Relaxed structures from a DFT study of the reaction O-Mn(C5H5)* + NH3 → O-Mn(NH2)* + CpH (co-reactant's ligand exchange; following O-H* + MnCp2 → O-Mn(C5H5)* + CpH; the grafted Mn is bonded to one O and one OH of the surface) on α-cristobalite SiO2(101) with 4.9 single silanols per nm²

They can include metastable forms and reference structures, such as a clean host or a free molecule. Learned potentials proposed many of the starting structures, and made any amorphous part.

A slab (C5H23MnNO64Si32, net moment 1 μB), relaxed in r2SCAN+rVV10 with the first 40 atoms held:
126
Lattice="12.8567 0 0 -2.0524 12.6918 0 0 0 25" pbc="T T F"
H 7.08 2.814 6
H 3.353 5.987 6
H -0.375 9.16 6
H 8.755 12.333 6
H 1.73 0.184 6.474
H 10.859 3.357 6.474
H 7.132 6.53 6.474
H 3.405 9.703 6.474
O 5.86 1.102 7.332
O 2.133 4.275 7.332
O 11.262 7.448 7.332
O 7.535 10.621 7.332
Si 6.589 2.542 7.355
Si 2.862 5.715 7.355
Si -0.866 8.888 7.355
Si 8.264 12.061 7.355
Si 2.254 0.295 7.843
O 9.267 0.518 7.774
Si 11.383 3.467 7.843
O 5.539 3.691 7.774
Si 7.656 6.64 7.843
O 1.812 6.864 7.774
Si 3.929 9.813 7.843
O 10.941 10.037 7.774
O 0 2.816 7.898
O 9.129 5.989 7.898
O 5.402 9.162 7.898
O 1.675 12.335 7.898
Si 5.232 0.017 8.345
O 2.383 1.84 8.29
Si 1.505 3.19 8.345
O 11.512 5.013 8.29
Si 10.634 6.363 8.345
O 7.785 8.186 8.29
Si 6.907 9.536 8.345
O 4.058 11.358 8.29
O 7.806 2.577 8.414
O 4.078 5.75 8.414
O 0.351 8.923 8.414
O 9.481 12.096 8.414
Si 10.773 11.237 8.848
Si 9.105 1.72 8.851
O 10.407 2.676 8.864
Si 5.377 4.891 8.858
O 6.681 5.845 8.865
Si 1.65 8.069 8.861
O 2.959 9.015 8.862
O -0.776 12.188 8.866
O 5.312 0.65 9.82
O 1.53 3.807 9.837
O 10.66 6.996 9.827
O 6.925 10.169 9.827
O 10.502 10.665 10.332
O 8.917 1.148 10.35
O 5.18 4.335 10.366
O 1.455 7.55 10.381
O 1.77 11.641 11.146
Si 4.605 0.36 11.236
O 0.052 2.149 11.249
O 9.198 5.323 11.231
Si 0.871 3.547 11.283
Si 9.987 6.738 11.264
O 5.513 8.471 11.253
Si 6.272 9.904 11.271
O 3.58 1.58 11.513
O -0.115 4.777 11.634
O 8.966 7.94 11.607
O 5.235 11.091 11.623
Si 11.042 10.843 11.846
Si 9.378 1.352 11.888
Si 5.63 4.508 11.915
Si 1.903 7.774 11.927
O -0.344 10.212 11.953
O 10.845 0.735 12.146
O 7.119 3.934 12.153
O 3.376 7.161 12.169
O 9.492 2.916 12.277
O 5.701 6.064 12.346
Si 1.153 10.714 12.346
O -1.692 12.403 12.254
O 5.736 0.373 12.397
Si 12.396 1.094 12.376
O 2.025 3.506 12.42
Si 8.669 4.299 12.379
O 11.144 6.748 12.395
Si 4.932 7.481 12.406
O 1.997 9.32 12.375
O 7.44 9.942 12.39
Si 3.358 2.631 12.722
O 8.317 0.572 12.823
O 4.602 3.662 12.842
Si -0.377 5.909 12.761
Si 8.749 9.066 12.752
O 10.033 10.048 12.839
Si 5.024 12.231 12.755
O 0.863 6.94 12.856
O 1.223 11.588 13.682
O 8.903 4.999 13.835
H 3.135 0.784 13.903
O -0.228 1.758 13.85
O 5.158 8.21 13.852
O 3.109 1.752 14.078
H 0.67 1.68 14.196
H 9.81 4.962 14.169
O -0.721 5.196 14.186
H 6.068 8.204 14.181
O 8.402 8.349 14.173
H 4.822 10.556 14.206
O 4.84 11.522 14.213
H -0.353 4.32 14.34
H 8.734 7.454 14.308
H -0.655 8.863 14.359
C -0.253 9.217 15.298
Mn 1.062 10.927 15.447
H 3.321 12.108 15.433
H 1.663 8.089 15.457
H 4.227 0.544 15.748
C 0.984 8.822 15.867
H 11.092 10.728 15.926
N 2.477 12.291 15.983
C -0.832 10.219 16.118
H 2.735 12.291 16.962
C 1.174 9.58 17.051
C 0.052 10.465 17.21
H 2.031 9.515 17.706
H -0.129 11.134 18.037

A slab (C5H23MnNO64Si32, net moment 3 μB), relaxed in r2SCAN+rVV10 with the first 40 atoms held:
126
Lattice="12.8567 0 0 -2.0524 12.6918 0 0 0 25" pbc="T T F"
H 7.08 2.814 6
H 3.353 5.987 6
H -0.375 9.16 6
H 8.755 12.333 6
H 1.73 0.184 6.474
H 10.859 3.357 6.474
H 7.132 6.53 6.474
H 3.405 9.703 6.474
O 5.86 1.102 7.332
O 2.133 4.275 7.332
O 11.262 7.448 7.332
O 7.535 10.621 7.332
Si 6.589 2.542 7.355
Si 2.862 5.715 7.355
Si -0.866 8.888 7.355
Si 8.264 12.061 7.355
Si 2.254 0.295 7.843
O 9.267 0.518 7.774
Si 11.383 3.467 7.843
O 5.539 3.691 7.774
Si 7.656 6.64 7.843
O 1.812 6.864 7.774
Si 3.929 9.813 7.843
O 10.941 10.037 7.774
O 0 2.816 7.898
O 9.129 5.989 7.898
O 5.402 9.162 7.898
O 1.675 12.335 7.898
Si 5.232 0.017 8.345
O 2.383 1.84 8.29
Si 1.505 3.19 8.345
O 11.512 5.013 8.29
Si 10.634 6.363 8.345
O 7.785 8.186 8.29
Si 6.907 9.536 8.345
O 4.058 11.358 8.29
O 7.806 2.577 8.414
O 4.078 5.75 8.414
O 0.351 8.923 8.414
O 9.481 12.096 8.414
Si 10.773 11.237 8.847
Si 9.105 1.719 8.851
O 10.407 2.676 8.864
Si 5.377 4.891 8.859
O 6.681 5.845 8.865
Si 1.65 8.07 8.862
O 2.959 9.015 8.862
O -0.776 12.187 8.866
O 5.315 0.651 9.82
O 1.529 3.805 9.839
O 10.659 6.995 9.828
O 6.929 10.169 9.826
O 8.917 1.146 10.349
O 10.494 10.663 10.329
O 5.179 4.335 10.367
O 1.457 7.559 10.386
O 1.769 11.638 11.133
Si 4.604 0.356 11.233
O 9.198 5.321 11.233
O 5.517 8.467 11.249
O 0.047 2.15 11.251
Si 0.871 3.546 11.285
Si 9.986 6.737 11.265
Si 6.273 9.901 11.268
O 3.58 1.577 11.51
O -0.111 4.78 11.636
O 8.965 7.937 11.609
O 5.234 11.087 11.614
Si 11.039 10.84 11.84
Si 9.375 1.35 11.888
Si 5.627 4.507 11.916
Si 1.901 7.784 11.934
O -0.347 10.208 11.937
O 10.842 0.733 12.149
O 7.116 3.935 12.155
O 3.376 7.174 12.177
O -1.695 12.4 12.247
O 9.488 2.913 12.279
O 5.694 6.062 12.35
Si 1.144 10.722 12.338
O 5.731 0.362 12.4
Si 12.394 1.091 12.376
O 2.024 3.498 12.422
Si 8.667 4.298 12.38
O 11.143 6.747 12.396
Si 4.933 7.484 12.407
O 1.992 9.33 12.388
O 7.439 9.942 12.39
Si 3.358 2.624 12.724
Si 5.022 12.223 12.749
O 8.312 0.567 12.82
O 4.601 3.658 12.842
Si -0.376 5.912 12.762
Si 8.748 9.066 12.752
O 10.033 10.046 12.838
O 0.861 6.946 12.859
O 1.188 11.613 13.66
O 8.902 4.996 13.837
O 5.173 8.218 13.85
H 3.124 0.773 13.897
O -0.227 1.749 13.852
O 3.114 1.743 14.077
H 0.673 1.677 14.193
H 9.809 4.959 14.17
O -0.72 5.2 14.188
H 6.084 8.201 14.175
O 8.395 8.353 14.174
H 4.866 10.535 14.192
O 4.842 11.502 14.204
H -0.346 4.327 14.347
H 8.743 7.466 14.323
H -0.669 8.829 14.381
C -0.325 9.24 15.32
Mn 1.054 10.965 15.449
H 3.388 12.07 15.457
H 4.323 0.546 15.721
H 1.486 8.021 15.736
H 11.015 10.83 15.708
C 0.818 8.815 16.033
C -0.942 10.32 16.017
N 2.533 12.288 15.977
H 2.756 12.289 16.965
C 0.974 9.691 17.139
C -0.136 10.627 17.148
H 1.756 9.636 17.883
H -0.358 11.345 17.923

A slab (C5H23MnNO64Si32, net moment 1 μB), relaxed in r2SCAN+rVV10 with the first 40 atoms held:
126
Lattice="12.8567 0 0 -2.0524 12.6918 0 0 0 25" pbc="T T F"
H 7.08 2.814 6
H 3.353 5.987 6
H -0.375 9.16 6
H 8.755 12.333 6
H 1.73 0.184 6.474
H 10.859 3.357 6.474
H 7.132 6.53 6.474
H 3.405 9.703 6.474
O 5.86 1.102 7.332
O 2.133 4.275 7.332
O 11.262 7.448 7.332
O 7.535 10.621 7.332
Si 6.589 2.542 7.355
Si 2.862 5.715 7.355
Si -0.866 8.888 7.355
Si 8.264 12.061 7.355
Si 2.254 0.295 7.843
O 9.267 0.518 7.774
Si 11.383 3.467 7.843
O 5.539 3.691 7.774
Si 7.656 6.64 7.843
O 1.812 6.864 7.774
Si 3.929 9.813 7.843
O 10.941 10.037 7.774
O 0 2.816 7.898
O 9.129 5.989 7.898
O 5.402 9.162 7.898
O 1.675 12.335 7.898
Si 5.232 0.017 8.345
O 2.383 1.84 8.29
Si 1.505 3.19 8.345
O 11.512 5.013 8.29
Si 10.634 6.363 8.345
O 7.785 8.186 8.29
Si 6.907 9.536 8.345
O 4.058 11.358 8.29
O 7.806 2.577 8.414
O 4.078 5.75 8.414
O 0.351 8.923 8.414
O 9.481 12.096 8.414
Si 10.775 11.237 8.849
Si 9.105 1.72 8.85
O 10.407 2.676 8.864
Si 5.377 4.891 8.858
O 6.681 5.845 8.864
Si 1.65 8.07 8.861
O 2.959 9.015 8.862
O -0.776 12.189 8.865
O 5.301 0.64 9.825
O 1.529 3.809 9.836
O 10.658 6.998 9.826
O 6.927 10.17 9.826
O 8.915 1.147 10.348
O 10.518 10.664 10.335
O 5.181 4.334 10.365
O 1.452 7.557 10.383
Si 4.597 0.359 11.245
O 0.05 2.151 11.248
O 9.188 5.329 11.227
O 5.496 8.477 11.242
O 1.754 11.643 11.176
Si 0.867 3.551 11.281
Si 9.979 6.742 11.261
Si 6.261 9.907 11.265
O 3.579 1.585 11.519
O -0.124 4.779 11.627
O 8.961 7.947 11.601
O 5.229 11.1 11.608
Si 9.376 1.356 11.886
Si 5.629 4.515 11.913
Si 1.899 7.774 11.93
Si 11.039 10.847 11.854
O -0.352 10.211 12
O 10.843 0.739 12.144
O 7.115 3.937 12.158
O 3.372 7.159 12.168
O 9.49 2.92 12.271
O 5.703 6.073 12.337
O -1.693 12.409 12.257
O 5.733 0.375 12.403
Si 12.393 1.099 12.377
O 2.02 3.514 12.418
Si 8.666 4.303 12.377
O 11.134 6.747 12.393
Si 4.926 7.486 12.399
O 1.993 9.317 12.392
O 7.421 9.938 12.392
Si 1.149 10.712 12.38
Si 3.355 2.643 12.722
Si 8.736 9.069 12.747
Si 5.024 12.233 12.748
O 8.314 0.577 12.82
O 4.597 3.676 12.842
Si -0.387 5.91 12.756
O 10.01 10.062 12.835
O 0.857 6.936 12.853
O 1.236 11.582 13.717
O -0.235 1.767 13.849
O 8.906 5.002 13.833
O 5.157 8.217 13.844
H 3.132 0.807 13.919
O 3.11 1.775 14.085
H 0.659 1.683 14.204
H 9.814 4.967 14.163
O -0.732 5.194 14.18
H 6.067 8.21 14.171
O 8.396 8.348 14.168
H 4.822 10.55 14.195
O 4.853 11.516 14.204
H -0.36 4.319 14.335
H 8.732 7.455 14.302
H 0.657 8.344 14.961
H -1.499 9.982 14.984
H 3.374 12.174 15.387
Mn 1.062 11.076 15.523
H 4.337 0.668 15.702
C 0.446 9.114 15.688
C -0.708 9.962 15.721
N 2.556 12.412 15.956
C 1.244 9.435 16.831
C -0.621 10.797 16.868
H 2.85 12.432 16.925
H 2.176 8.965 17.108
H -1.327 11.559 17.16
C 0.576 10.472 17.542
H 0.949 10.973 18.424

A slab (C5H23MnNO64Si32, net moment 3 μB), relaxed in r2SCAN+rVV10 with the first 40 atoms held:
126
Lattice="12.8567 0 0 -2.0524 12.6918 0 0 0 25" pbc="T T F"
H 7.08 2.814 6
H 3.353 5.987 6
H -0.375 9.16 6
H 8.755 12.333 6
H 1.73 0.184 6.474
H 10.859 3.357 6.474
H 7.132 6.53 6.474
H 3.405 9.703 6.474
O 5.86 1.102 7.332
O 2.133 4.275 7.332
O 11.262 7.448 7.332
O 7.535 10.621 7.332
Si 6.589 2.542 7.355
Si 2.862 5.715 7.355
Si -0.866 8.888 7.355
Si 8.264 12.061 7.355
Si 2.254 0.295 7.843
O 9.267 0.518 7.774
Si 11.383 3.467 7.843
O 5.539 3.691 7.774
Si 7.656 6.64 7.843
O 1.812 6.864 7.774
Si 3.929 9.813 7.843
O 10.941 10.037 7.774
O 0 2.816 7.898
O 9.129 5.989 7.898
O 5.402 9.162 7.898
O 1.675 12.335 7.898
Si 5.232 0.017 8.345
O 2.383 1.84 8.29
Si 1.505 3.19 8.345
O 11.512 5.013 8.29
Si 10.634 6.363 8.345
O 7.785 8.186 8.29
Si 6.907 9.536 8.345
O 4.058 11.358 8.29
O 7.806 2.577 8.414
O 4.078 5.75 8.414
O 0.351 8.923 8.414
O 9.481 12.096 8.414
Si 10.773 11.237 8.847
Si 9.105 1.72 8.85
O 10.407 2.675 8.864
Si 5.377 4.891 8.858
O 6.681 5.845 8.864
Si 1.65 8.069 8.861
O 2.959 9.015 8.862
O -0.776 12.187 8.866
O 5.313 0.651 9.82
O 1.53 3.805 9.839
O 10.66 6.996 9.827
O 6.927 10.17 9.827
O 8.914 1.146 10.348
O 10.498 10.665 10.331
O 5.182 4.334 10.367
O 1.456 7.55 10.383
O 1.772 11.639 11.139
Si 4.606 0.357 11.235
O 9.202 5.321 11.232
O 5.518 8.467 11.25
O 0.051 2.149 11.255
Si 0.874 3.546 11.287
Si 9.989 6.737 11.265
Si 6.275 9.901 11.27
O 3.581 1.576 11.516
O -0.11 4.778 11.638
O 8.967 7.937 11.61
O 5.235 11.087 11.62
Si 11.043 10.84 11.842
Si 9.379 1.349 11.885
Si 5.634 4.507 11.914
Si 1.905 7.774 11.928
O -0.343 10.208 11.941
O 10.844 0.728 12.138
O 7.122 3.933 12.152
O 3.38 7.163 12.168
O 9.495 2.912 12.275
O 5.703 6.063 12.347
Si 1.152 10.713 12.337
O -1.69 12.4 12.252
O 5.735 0.364 12.4
Si 12.394 1.089 12.377
O 2.029 3.501 12.422
Si 8.673 4.296 12.379
O 11.146 6.747 12.395
Si 4.935 7.48 12.405
O 1.998 9.322 12.374
O 7.443 9.942 12.389
Si 3.364 2.629 12.725
O 8.317 0.57 12.821
O 4.607 3.661 12.842
Si -0.374 5.911 12.763
Si 8.751 9.066 12.752
O 10.036 10.046 12.839
Si 5.027 12.226 12.752
O 0.865 6.943 12.859
O 1.199 11.596 13.667
O 8.907 4.992 13.837
O 5.164 8.212 13.85
H 3.107 0.788 13.912
O -0.241 1.747 13.854
O 3.129 1.756 14.086
H 0.645 1.645 14.224
H 9.816 4.957 14.168
O -0.722 5.199 14.188
H 6.075 8.207 14.177
O 8.399 8.354 14.175
H 4.813 10.549 14.202
O 4.854 11.515 14.212
H -0.343 4.328 14.349
H 8.746 7.467 14.323
H -0.585 8.943 14.39
C -0.254 9.337 15.341
Mn 1.151 10.993 15.453
H 3.426 12.142 15.461
H 4.34 0.618 15.647
H 1.598 8.144 15.755
H 10.994 10.815 15.816
C 0.931 8.944 16.032
N 2.568 12.385 15.967
C -0.947 10.323 16.106
H 2.79 12.453 16.953
C 0.999 9.77 17.194
C -0.169 10.613 17.231
H 1.777 9.745 17.944
H -0.399 11.344 17.991

A slab (C5H23MnNO64Si32, net moment 3 μB), relaxed in r2SCAN+rVV10 with the first 40 atoms held:
126
Lattice="12.8567 0 0 -2.0524 12.6918 0 0 0 25" pbc="T T F"
H 7.08 2.814 6
H 3.353 5.987 6
H -0.375 9.16 6
H 8.755 12.333 6
H 1.73 0.184 6.474
H 10.859 3.357 6.474
H 7.132 6.53 6.474
H 3.405 9.703 6.474
O 5.86 1.102 7.332
O 2.133 4.275 7.332
O 11.262 7.448 7.332
O 7.535 10.621 7.332
Si 6.589 2.542 7.355
Si 2.862 5.715 7.355
Si -0.866 8.888 7.355
Si 8.264 12.061 7.355
Si 2.254 0.295 7.843
O 9.267 0.518 7.774
Si 11.383 3.467 7.843
O 5.539 3.691 7.774
Si 7.656 6.64 7.843
O 1.812 6.864 7.774
Si 3.929 9.813 7.843
O 10.941 10.037 7.774
O 0 2.816 7.898
O 9.129 5.989 7.898
O 5.402 9.162 7.898
O 1.675 12.335 7.898
Si 5.232 0.017 8.345
O 2.383 1.84 8.29
Si 1.505 3.19 8.345
O 11.512 5.013 8.29
Si 10.634 6.363 8.345
O 7.785 8.186 8.29
Si 6.907 9.536 8.345
O 4.058 11.358 8.29
O 7.806 2.577 8.414
O 4.078 5.75 8.414
O 0.351 8.923 8.414
O 9.481 12.096 8.414
Si 9.106 1.721 8.847
Si 5.38 4.894 8.844
O 10.409 2.675 8.864
O 6.68 5.85 8.864
Si 1.649 8.064 8.854
O 2.953 9.018 8.863
Si 10.776 11.236 8.853
O -0.776 12.191 8.865
O 5.225 0.633 9.847
O 1.545 3.824 9.826
O 10.683 7.013 9.818
O 6.926 10.176 9.825
O 8.908 1.156 10.345
O 5.21 4.298 10.336
O 1.465 7.464 10.344
O 10.538 10.667 10.344
O 0.153 2.115 11.248
O 9.254 5.32 11.205
Si 4.618 0.359 11.324
Si 0.901 3.549 11.272
Si 10.024 6.744 11.257
O 5.474 8.536 11.262
Si 6.284 9.937 11.283
O 1.778 11.648 11.305
O -0.146 4.727 11.62
O 8.99 7.927 11.608
O 5.291 11.152 11.647
O 3.61 1.57 11.734
Si 5.728 4.545 11.848
Si 9.441 1.359 11.859
Si 1.954 7.668 11.875
Si 11.089 10.809 11.861
O 10.907 0.717 12.036
O -0.307 10.159 11.973
O 7.19 3.912 12.102
O 3.429 7.041 12.107
O 9.586 2.922 12.25
O 5.85 6.112 12.191
Si 12.448 1.059 12.346
Si 8.736 4.289 12.347
O 2.063 9.218 12.274
O -1.64 12.369 12.289
O 5.805 0.401 12.425
O 2.074 3.597 12.388
O 11.184 6.746 12.386
Si 4.966 7.456 12.361
O 7.465 9.928 12.387
Si 1.201 10.592 12.418
Si -0.359 5.873 12.746
O 8.406 0.613 12.842
Si 3.42 2.784 12.769
O 4.674 3.798 12.822
O 0.921 6.853 12.832
Si 8.771 9.053 12.754
O 10.056 10.031 12.84
Si 5.106 12.28 12.795
O -0.236 1.753 13.82
O 8.942 4.989 13.809
O 5.14 8.056 13.86
O 1.281 11.222 13.865
H 9.848 4.968 14.148
O -0.703 5.154 14.172
H 6.044 8.232 14.152
O 8.431 8.326 14.171
H 0.493 1.408 14.343
O 3.219 2.168 14.28
H -0.405 4.242 14.27
H 8.698 7.404 14.26
O 5.012 11.648 14.286
H 4.326 10.969 14.454
H 2.594 7.991 14.8
H 3.223 2.839 14.968
H 4.214 0.649 15.133
H 5.71 0.066 15.509
Mn 2.022 10.827 15.523
C 2.392 8.608 15.661
N 4.726 0.041 15.776
H 0.165 8.545 15.789
C 1.101 8.899 16.195
H 4.429 9.239 16.276
C 3.361 9.299 16.409
H 4.635 0.414 16.713
C 1.25 9.77 17.292
C 2.652 10.051 17.404
H 0.463 10.141 17.929
H 3.107 10.688 18.15

A slab (C5H23MnNO64Si32, net moment 5 μB), relaxed in r2SCAN+rVV10 with the first 40 atoms held:
126
Lattice="12.8567 0 0 -2.0524 12.6918 0 0 0 25" pbc="T T F"
H 7.08 2.814 6
H 3.353 5.987 6
H -0.375 9.16 6
H 8.755 12.333 6
H 1.73 0.184 6.474
H 10.859 3.357 6.474
H 7.132 6.53 6.474
H 3.405 9.703 6.474
O 5.86 1.102 7.332
O 2.133 4.275 7.332
O 11.262 7.448 7.332
O 7.535 10.621 7.332
Si 6.589 2.542 7.355
Si 2.862 5.715 7.355
Si -0.866 8.888 7.355
Si 8.264 12.061 7.355
Si 2.254 0.294 7.843
O 9.266 0.518 7.774
Si 11.383 3.467 7.843
O 5.539 3.691 7.774
Si 7.656 6.64 7.843
O 1.812 6.864 7.774
Si 3.929 9.813 7.843
O 10.942 10.037 7.774
O 0 2.816 7.898
O 9.129 5.989 7.898
O 5.402 9.162 7.898
O 1.675 12.335 7.898
Si 5.232 0.017 8.345
O 2.383 1.84 8.29
Si 1.505 3.19 8.345
O 11.512 5.013 8.29
Si 10.634 6.363 8.345
O 7.785 8.186 8.29
Si 6.907 9.536 8.345
O 4.058 11.358 8.29
O 7.806 2.577 8.414
O 4.078 5.75 8.414
O 0.351 8.923 8.414
O 9.48 12.096 8.414
Si 9.104 1.719 8.85
O 10.406 2.675 8.865
Si 5.377 4.89 8.857
O 6.68 5.846 8.865
Si 1.652 8.07 8.864
O 2.959 9.016 8.86
Si 10.777 11.238 8.852
O -0.777 12.193 8.863
O 5.299 0.657 9.817
O 1.519 3.814 9.835
O 10.644 6.997 9.828
O 6.928 10.173 9.825
O 8.904 1.142 10.347
O 10.543 10.668 10.343
O 5.18 4.319 10.359
O 1.469 7.56 10.389
O 1.725 11.669 11.146
Si 4.563 0.383 11.22
O 9.159 5.355 11.249
O 5.474 8.496 11.238
O -0.004 2.199 11.252
Si 0.839 3.583 11.277
Si 9.961 6.765 11.264
Si 6.246 9.92 11.257
O 3.549 1.615 11.482
O -0.126 4.832 11.616
O 8.951 7.983 11.593
O 5.216 11.123 11.579
Si 9.356 1.361 11.885
Si 5.614 4.513 11.908
Si 1.896 7.807 11.941
Si 11.04 10.881 11.871
O -0.35 10.27 12.073
O 10.818 0.746 12.159
O 7.097 3.939 12.179
O 3.365 7.193 12.22
O -1.708 12.453 12.239
O 9.466 2.926 12.259
O 5.687 6.075 12.304
O 5.703 0.413 12.382
Si 12.366 1.131 12.378
O 1.991 3.529 12.417
Si 8.649 4.312 12.389
O 11.114 6.777 12.398
Si 4.931 7.496 12.405
O 1.997 9.356 12.367
O 7.395 9.964 12.395
Si 1.166 10.763 12.403
Si 3.324 2.653 12.701
Si 8.724 9.106 12.741
Si 4.981 12.256 12.706
O 8.288 0.575 12.821
O 4.573 3.679 12.835
Si -0.397 5.952 12.756
O 9.989 10.104 12.834
O 0.84 6.983 12.858
O 1.352 11.62 13.729
O 5.24 8.201 13.845
H 3.128 0.791 13.91
O -0.261 1.793 13.852
O 8.9 4.983 13.854
O 3.086 1.768 14.053
H 6.16 8.146 14.143
O 4.695 11.514 14.15
H 0.629 1.696 14.212
H 9.816 4.964 14.165
O -0.751 5.223 14.171
O 8.364 8.381 14.158
H -0.34 4.371 14.349
H 8.774 7.529 14.342
H 5.084 10.636 14.267
H 2.785 8.253 15.062
Mn 2.578 11.272 15.279
H 4.569 1.355 15.433
C 2.658 8.981 15.849
H 6.066 0.832 15.862
N 5.074 0.645 15.963
H 0.446 9.195 15.999
C 1.429 9.465 16.357
H 4.762 9.396 16.468
C 3.706 9.594 16.588
H 4.848 0.775 16.943
C 1.714 10.379 17.402
C 3.12 10.447 17.555
H 0.983 10.911 17.993
H 3.656 11.042 18.281

A slab (C5H20MnO64Si32, net moment 5 μB), relaxed in r2SCAN+rVV10 with the first 40 atoms held:
122
Lattice="12.8567 0 0 -2.0524 12.6918 0 0 0 25" pbc="T T F"
H 7.08 2.814 6
H 3.353 5.987 6
H -0.375 9.16 6
H 8.755 12.333 6
H 1.73 0.184 6.474
H 10.859 3.357 6.474
H 7.132 6.53 6.474
H 3.405 9.703 6.474
O 5.86 1.102 7.332
O 2.133 4.275 7.332
O 11.262 7.448 7.332
O 7.535 10.621 7.332
Si 6.589 2.542 7.355
Si 2.862 5.715 7.355
Si -0.866 8.888 7.355
Si 8.264 12.061 7.355
Si 2.254 0.295 7.843
O 9.267 0.518 7.774
Si 11.383 3.467 7.843
O 5.539 3.691 7.774
Si 7.656 6.64 7.843
O 1.812 6.864 7.774
Si 3.929 9.813 7.843
O 10.941 10.037 7.774
O 0 2.816 7.898
O 9.129 5.989 7.898
O 5.402 9.162 7.898
O 1.675 12.335 7.898
Si 5.232 0.017 8.345
O 2.383 1.84 8.29
Si 1.505 3.19 8.345
O 11.512 5.013 8.29
Si 10.634 6.363 8.345
O 7.785 8.186 8.29
Si 6.907 9.536 8.345
O 4.058 11.358 8.29
O 7.806 2.577 8.414
O 4.078 5.75 8.414
O 0.351 8.923 8.414
O 9.481 12.096 8.414
Si 9.106 1.72 8.851
O 10.407 2.676 8.864
Si 5.377 4.891 8.857
O 6.68 5.846 8.864
Si 1.651 8.068 8.86
O 2.957 9.017 8.861
Si 10.778 11.237 8.852
O -0.776 12.192 8.863
O 5.276 0.652 9.824
O 1.52 3.825 9.827
O 10.645 6.999 9.827
O 6.937 10.167 9.826
O 10.552 10.668 10.345
O 8.916 1.145 10.35
O 5.181 4.329 10.362
O 1.459 7.54 10.377
Si 4.558 0.385 11.24
O 0.034 2.18 11.242
O 9.162 5.351 11.242
O 5.467 8.5 11.24
O 1.724 11.666 11.18
Si 0.843 3.585 11.267
Si 9.961 6.762 11.263
Si 6.25 9.917 11.255
O 3.55 1.61 11.541
O -0.155 4.81 11.6
O 8.95 7.978 11.592
O 5.228 11.131 11.561
Si 9.374 1.365 11.888
Si 5.621 4.522 11.911
Si 1.897 7.764 11.925
Si 11.044 10.873 11.876
O -0.348 10.255 12.083
O 10.839 0.759 12.164
O 7.101 3.938 12.17
O 3.369 7.152 12.184
O 9.472 2.93 12.265
O 5.711 6.085 12.311
O -1.697 12.442 12.252
O 5.711 0.404 12.391
Si 12.392 1.131 12.382
O 1.999 3.574 12.399
Si 8.651 4.314 12.386
O 11.114 6.773 12.396
Si 4.924 7.491 12.398
O 2.004 9.314 12.353
O 7.392 9.956 12.401
Si 1.176 10.718 12.403
Si 3.317 2.688 12.728
Si -0.407 5.928 12.748
Si 8.723 9.096 12.745
Si 5 12.258 12.694
O 8.309 0.568 12.818
O 4.576 3.701 12.839
O 0.844 6.944 12.846
O 9.987 10.097 12.832
O -0.224 1.809 13.846
O 8.898 4.997 13.846
O 5.19 8.21 13.843
O 1.376 11.517 13.765
H 3.13 0.911 14.055
O 3.003 1.874 14.105
O 4.707 11.482 14.125
H 0.683 1.763 14.177
H 9.808 4.96 14.171
O -0.757 5.195 14.161
H 6.097 8.133 14.174
O 8.37 8.368 14.16
H 5.134 10.62 14.229
H -0.373 4.327 14.321
H 8.762 7.505 14.328
Mn 2.647 11.456 15.208
H 6.586 0.255 16.993
H 4.069 1.198 16.996
C 4.357 0.163 17.101
C 3.634 12.357 17.094
C 3.574 10.946 17.243
H 4.418 10.275 17.305
C 2.202 10.579 17.35
H 0.347 11.808 17.302
C 1.426 11.758 17.276
H 1.826 9.576 17.486
